DFT results

| Crystal | Symmetry | Theory | Remark | Energy of mixing from MnCo3Ga2 and VCo3Ga2 in the Cmmm structure [meV/atom] |
|---|---|---|---|---|
| MnVCo6Ga4 | C2/m | LDA | doubtful: it includes the strain energy of another functional's geometry | -13.74 |